Calculated properties

crystal  case  theory  remark  charge state at the electrode Fermi level [e]
La_Si in the a-HfO₂/a-SiO₂ stack between TiN(001) contacts with 1.7 excess O per nm²  9.6 Å from the electrode's outer plane at interface 2 (with the amorphous SiO2) and 1.2 Å from the boundary between the oxides, in the amorphous SiO2, at a site bonded to 4 O, 8.6×10¹³ per cm²  DFT-HSE06  one site in one model; the defect moves or rebonds away from this site; the charge is unsure  -1